Simulation summary

Within HSE06 on r²SCAN geometries, an O atom (bonded to 4 In; 3.60 Å from the defect) at interstitial H (charge +1; as a hydroxyl; nearest metals Zn at 2.5 Å, In at 2.5 Å, In at 2.6 Å, Ga at 2.7 Å and In at 3.1 Å) in a-In–Ga–Zn–O with cation ratio In:Ga:Zn = 2:1:1 (remark: such values missed their lab check; a learned potential made the glass; the sign means little, as η is near 1) is found to have an oxygen-17 quadrupolar coupling C_Q of 2.58 MHz.
Within r²SCAN, an O atom (bonded to 2 In and 1 Zn; 2.81 Å from the defect) at an O vacancy holding one H (charge +1; as H on metal; the missing O was bonded to 1 In, 1 Ga and 1 Zn; nearest metals Ga at 1.8 Å, Zn at 1.9 Å, In at 2.2 Å, In at 3.5 Å and Ga at 3.5 Å) in a-In–Ga–Zn–O with cation ratio In:Ga:Zn = 2:1:2 (remark: such values missed their lab check; a learned potential made the glass) is found to have an oxygen-17 quadrupolar coupling C_Q of 4.72 MHz and a η_Q of 0.37.
Within LAK on r²SCAN geometries, an O atom (bonded to 3 Ga; 2.78 Å from the defect) at an O vacancy holding one H (charge +1; as H on metal; the missing O was bonded to 2 Ga and 1 Zn; nearest metals Ga at 2.0 Å, Ga at 2.0 Å, Zn at 2.9 Å, Ga at 3.2 Å and Ga at 3.3 Å) in a-In–Ga–Zn–O with cation ratio In:Ga:Zn = 1:3:2 (remark: such values missed their lab check; a learned potential made the glass) is found to have an oxygen-17 quadrupolar coupling C_Q of 5.57 MHz.
Within r²SCAN, an O atom (neighbours Ga at 1.92 Å (which has 4 O), Zn at 1.99 Å (4 O), Zn at 2.01 Å (4 O), Zn at 2.07 Å (4 O); 2.55 Å from the defect) at an O vacancy (charge +2; the missing O was bonded to 4 Zn; nearest metals Zn at 2.2 Å, Zn at 2.3 Å, Zn at 2.5 Å, Zn at 2.6 Å and Zn at 2.7 Å) in a-In–Ga–Zn–O with cation ratio In:Ga:Zn = 1:3:6 (remark: such values missed their lab check; a learned potential made the glass) is found to have an oxygen-17 quadrupolar coupling C_Q of 2.75 MHz and a η_Q of 0.39.
An O atom (bonded to 3 In and 1 Zn; 3.50 Å from the defect) at an O vacancy holding two H (charge 0; as two H on metals; the missing O was bonded to 2 In and 1 Zn; nearest metals In at 2.1 Å, In at 2.1 Å, Zn at 2.2 Å, In at 3.2 Å and Zn at 3.2 Å) in a-In–Ga–Zn–O with cation ratio In:Ga:Zn = 5:1:3 was studied in HSE06 on r²SCAN geometries (remark: such values missed their lab check; a learned potential made the glass), where its oxygen-17 quadrupolar coupling C_Q equals -1.05 MHz.
Within r²SCAN, an O atom (bonded to 3 Ga at 1.86 to 1.92 Å) in amorphous oxide of Ga and Zn in the atomic ratio 2:1 (pristine structure from quench run 2) (remark: such values missed their lab check; a learned potential made the glass) is found to have an oxygen-17 quadrupolar coupling C_Q of 5.22 MHz and a η_Q of 0.60.
Within HSE06 on r²SCAN geometries, an O atom (bonded to 2 In and 1 Ga; 2.47 Å from the defect) at interstitial H (charge +1; as a hydroxyl; nearest metals Ga at 2.6 Å, In at 2.6 Å, In at 2.6 Å, In at 3.0 Å and Zn at 3.2 Å) in a-In–Ga–Zn–O with cation ratio In:Ga:Zn = 3:1:1 (remark: such values missed their lab check; a learned potential made the glass) is found to have an oxygen-17 quadrupolar coupling C_Q of 4.61 MHz.
An O atom (neighbours In at 2.09 Å (which has 4 O), In at 2.18 Å (5 O), In at 2.21 Å (6 O), In at 2.26 Å (5 O); 2.44 Å from the defect) at an O vacancy holding one H (charge +1; as H on metal; the missing O was bonded to 4 In; nearest metals In at 2.1 Å, In at 2.2 Å, In at 2.6 Å, In at 3.0 Å and In at 3.5 Å) in amorphous oxide of In and Zn in the atomic ratio 2:1 was studied in r²SCAN (remark: such values missed their lab check; a learned potential made the glass), where its oxygen-17 quadrupolar coupling C_Q equals -2.12 MHz and its η_Q equals 0.76.
An O atom (bonded to 2 In, 1 Ga and 1 Zn; 2.45 Å from the defect) at interstitial H (charge -1; as H on metal; nearest metals Ga at 1.8 Å, In at 2.0 Å, In at 2.7 Å, In at 3.0 Å and Ga at 3.0 Å) in amorphous In-Ga-Zn oxide (In:Ga:Zn = 2:2:1) was studied in r²SCAN (remark: such values missed their lab check; a learned potential made the glass; usually not the lowest form at this charge; the sign means little, as η is near 1), where its oxygen-17 quadrupolar coupling C_Q equals -1.55 MHz and its η_Q equals 0.97.
Within r²SCAN, an O atom (bonded to 1 Ga and 2 Zn; 3.47 Å from the defect) at interstitial H (charge +1; as a hydroxyl; nearest metals Ga at 2.3 Å, Zn at 2.5 Å, Zn at 2.6 Å, Ga at 2.6 Å and Zn at 2.8 Å) in non-crystalline InGaZnO₄ formed by cooling at 270 kelvin per picosecond (remark: such values missed their lab check; a learned potential made the glass; includes a lasting rearrangement of the glass) is found to have an oxygen-17 quadrupolar coupling C_Q of 4.30 MHz and a η_Q of 0.68.
Within HSE06 on r²SCAN geometries, an O atom (bonded to 4 In at 2.10 to 2.29 Å) in amorphous oxide of In and Zn in the atomic ratio 5:1 (pristine structure from quench run 1) (remark: such values missed their lab check; a learned potential made the glass) is found to have an oxygen-17 quadrupolar coupling C_Q of -2.16 MHz.
Within HSE06 on r²SCAN geometries, an O atom (of a hydroxyl; neighbours Ga at 1.92 Å (which has 4 O), Zn at 2.08 Å (4 O), Zn at 2.22 Å (5 O); H at 0.970 Å; 0.97 Å from the defect) at interstitial H (charge +1; as a hydroxyl; nearest metals Ga at 2.4 Å, Zn at 2.5 Å, Zn at 2.6 Å, Ga at 2.8 Å and Zn at 3.1 Å) in amorphous oxide of Ga and Zn in the atomic ratio 1:2 (remark: such values missed their lab check; a learned potential made the glass) is found to have an oxygen-17 quadrupolar coupling C_Q of -6.09 MHz and a η_Q of 0.44.
An O atom (bonded to 4 In at 2.10 to 2.21 Å) (the lower in coupling of 2 such) in amorphous In2O3 (defect-free, quenched sample 4) was studied in r²SCAN (remark: such values missed their lab check; a learned potential made the glass), where its oxygen-17 quadrupolar coupling C_Q equals -1.94 MHz and its η_Q equals 0.84.
An O atom (bonded to 3 Ga at 1.83 to 2.02 Å) in Ga₂O₃ with an amorphous structure (pristine structure from quench run 2) was studied in r²SCAN (remark: such values missed their lab check; a learned potential made the glass), where its oxygen-17 quadrupolar coupling C_Q equals 5.79 MHz and its η_Q equals 0.39.
An O atom (bonded to 1 Ga and 2 Zn; 3.29 Å from the defect) at an O vacancy holding one H (charge +1; as H on metal; the missing O was bonded to 1 In, 2 Ga and 1 Zn; nearest metals Zn at 1.9 Å, In at 2.0 Å, Ga at 2.4 Å, Ga at 2.9 Å and Ga at 3.2 Å) in a-In–Ga–Zn–O with cation ratio In:Ga:Zn = 1:2:1 was studied in LAK on r²SCAN geometries (remark: such values missed their lab check; a learned potential made the glass; includes a lasting rearrangement of the glass), where its oxygen-17 quadrupolar coupling C_Q equals 4.13 MHz.
An O atom (bonded to 1 In and 2 Ga at 1.88 to 2.14 Å) in a-In–Ga–Zn–O with cation ratio In:Ga:Zn = 4:1:1 (pristine structure from quench run 4) was studied in r²SCAN (remark: such values missed their lab check; a learned potential made the glass), where its oxygen-17 quadrupolar coupling C_Q equals 4.27 MHz and its η_Q equals 0.83.
Within HSE06 on r²SCAN geometries, an O atom (bonded to 2 In and 1 Ga at 1.81 to 2.18 Å) in amorphous In-Ga oxide (In:Ga = 1:2) (defect-free, quenched sample 2) (remark: such values missed their lab check; a learned potential made the glass) is found to have an oxygen-17 quadrupolar coupling C_Q of 5.28 MHz.
An O atom (bonded to 4 In at 2.11 to 2.47 Å) in amorphous oxide of In and Ga in the atomic ratio 1:1 (pristine structure from quench run 1) was studied in HSE06 on r²SCAN geometries (remark: such values missed their lab check; a learned potential made the glass), where its oxygen-17 quadrupolar coupling C_Q equals -1.35 MHz.
An O atom (bonded to 3 In and 1 Zn; 3.11 Å from the defect) at interstitial H (charge +1; as a hydroxyl; nearest metals Ga at 2.6 Å, In at 2.6 Å, Ga at 2.7 Å, In at 2.8 Å and In at 3.0 Å) in a-In–Ga–Zn–O with cation ratio In:Ga:Zn = 2:3:1 was studied in r²SCAN (remark: such values missed their lab check; a learned potential made the glass), where its oxygen-17 quadrupolar coupling C_Q equals 3.60 MHz and its η_Q equals 0.25.
An O atom (bonded to 1 In, 2 Ga and 1 Zn at 1.86 to 2.39 Å) in amorphous In-Ga-Zn oxide (In:Ga:Zn = 1:1:2) (defect-free, quenched sample 1) was studied in LAK on r²SCAN geometries (remark: such values missed their lab check; a learned potential made the glass), where its oxygen-17 quadrupolar coupling C_Q equals -2.51 MHz.
Within LAK on r²SCAN geometries, an O atom (bonded to 2 In and 2 Zn; 3.53 Å from the defect) at interstitial H (charge +1; as a hydroxyl; nearest metals Zn at 2.3 Å, Zn at 2.4 Å, In at 2.4 Å, Zn at 2.4 Å and In at 2.8 Å) in amorphous oxide of In and Zn in the atomic ratio 1:2 (remark: such values missed their lab check; a learned potential made the glass) is found to have an oxygen-17 quadrupolar coupling C_Q of 2.92 MHz.
An O atom (neighbours In at 2.03 Å (which has 5 O), Ga at 2.08 Å (4 O), In at 2.14 Å (6 O), In at 2.19 Å (6 O); H at 2.29 Å; 2.29 Å from the defect) at interstitial H (charge -1; as H on metal; nearest metals Ga at 1.8 Å, In at 1.8 Å, Zn at 2.9 Å, In at 3.0 Å and In at 3.3 Å) in a-In–Ga–Zn–O with cation ratio In:Ga:Zn = 3:1:2 was studied in LAK on r²SCAN geometries (remark: such values missed their lab check; a learned potential made the glass; usually not the lowest form at this charge), where its oxygen-17 quadrupolar coupling C_Q equals -2.53 MHz and its η_Q equals 0.49.
Within r²SCAN with semicore states, an O atom (bonded to 3 In and 1 Ga at 1.85 to 2.34 Å) in amorphous In-Ga oxide (In:Ga = 3:1) (defect-free, quenched sample 3) (remark: such values missed their lab check; a learned potential made the glass) is found to have an oxygen-17 quadrupolar coupling C_Q of 2.69 MHz.
An O atom (bonded to 1 Ga and 3 Zn at 1.85 to 2.09 Å) in amorphous oxide of Ga and Zn in the atomic ratio 1:5 (pristine structure from quench run 1) was studied in LAK on r²SCAN geometries (remark: such values missed their lab check; a learned potential made the glass), where its oxygen-17 quadrupolar coupling C_Q equals 1.34 MHz.
An O atom (bonded to 3 Ga; 3.44 Å from the defect) at an O vacancy holding one H (charge -1; as H on metal; the missing O was bonded to 3 Ga; nearest metals Ga at 1.6 Å, Ga at 1.8 Å, Ga at 2.1 Å, Ga at 3.4 Å and Ga at 3.4 Å) in amorphous oxide of Ga and Zn in the atomic ratio 5:1 was studied in LAK on r²SCAN geometries (remark: such values missed their lab check; a learned potential made the glass; metals trap two of the electrons, and in HSE06 such forms are almost never as stable as charge +1), where its oxygen-17 quadrupolar coupling C_Q equals 5.59 MHz.
An O atom (bonded to 2 In, 1 Ga and 1 Zn at 1.97 to 2.28 Å) in a-In–Ga–Zn–O with cation ratio In:Ga:Zn = 2:1:3 (pristine structure from quench run 1) was studied in r²SCAN with semicore states (remark: such values missed their lab check; a learned potential made the glass), where its oxygen-17 quadrupolar coupling C_Q equals -2.67 MHz.
An O atom (bonded to 1 In and 2 Ga; 2.85 Å from the defect) at interstitial H (charge +1; as a hydroxyl; nearest metals Ga at 2.4 Å, Ga at 2.7 Å, In at 2.8 Å, Ga at 3.1 Å and Ga at 3.4 Å) in a-In–Ga–Zn–O with cation ratio In:Ga:Zn = 3:2:1 was studied in HSE06 on r²SCAN geometries (remark: such values missed their lab check; a learned potential made the glass), where its oxygen-17 quadrupolar coupling C_Q equals 6.26 MHz.
Within r²SCAN, an O atom (bonded to 3 In and 1 Zn; 2.77 Å from the defect) at an O vacancy holding one H (charge -1; as H on metal; the missing O was bonded to 4 In; nearest metals In at 1.7 Å, In at 1.9 Å, In at 2.2 Å, In at 3.1 Å and In at 3.7 Å) in a-In–Ga–Zn–O with cation ratio In:Ga:Zn = 10:1:1 (remark: such values missed their lab check; a learned potential made the glass; it may ionize in a larger cell; metals trap two of the electrons, and in HSE06 such forms are almost never as stable as charge +1) is found to have an oxygen-17 quadrupolar coupling C_Q of -2.46 MHz and a η_Q of 0.65.
An O atom (bonded to 2 In and 2 Ga; to 2 In and 1 Ga without the defect; 3.41 Å from the defect) at an O vacancy (charge 0; the missing O was bonded to 1 In, 1 Ga and 1 Zn; nearest metals Ga at 1.5 Å, In at 1.7 Å, Zn at 2.3 Å, In at 3.2 Å and Zn at 3.4 Å) in a-In–Ga–Zn–O with cation ratio In:Ga:Zn = 4:2:3 was studied in LAK on r²SCAN geometries (remark: such values missed their lab check; a learned potential made the glass), where its oxygen-17 quadrupolar coupling C_Q equals 2.29 MHz.
An O atom (bonded to 2 In and 1 Zn at 1.94 to 2.20 Å) in amorphous In-Ga-Zn oxide (In:Ga:Zn = 5:1:6) (defect-free, quenched sample 1) was studied in HSE06 on r²SCAN geometries (remark: such values missed their lab check; a learned potential made the glass; the sign means little, as η is near 1), where its oxygen-17 quadrupolar coupling C_Q equals -3.70 MHz.
An O atom (bonded to 1 In and 2 Ga; 2.80 Å from the defect) at interstitial H (charge -1; as H on metal; nearest metals Ga at 1.5 Å, Ga at 2.5 Å, In at 2.5 Å, Ga at 3.0 Å and Ga at 3.2 Å) in amorphous In-Ga oxide (In:Ga = 1:5) was studied in HSE06 on r²SCAN geometries (remark: such values missed their lab check; a learned potential made the glass; usually not the lowest form at this charge; includes a lasting rearrangement of the glass), where its oxygen-17 quadrupolar coupling C_Q equals 6.53 MHz.